At the HSE06 with spin-orbit coupling level, Mg$_3$Sb$_2$ (space group P-3m1, trigonal) (after r2SCAN+rVV10 structural relaxation) shows a calculated minimum direct band gap of 1.70 eV. As measured, AgCl (Fm-3m) has a bulk modulus of 44.1 GPa. According to BEEF-vdW, B1 AgCl has a B$_0$ of 35 GPa. According to LAK, tetragonal CsPb2Br5 (space group I4/mcm) has a ΔH$_f$ of -1.39 eV per atom. According to revTPSS, CsInCl$_3$ (space group I4/m, tetragonal) has a V/N of 32.8 Å³ per atom.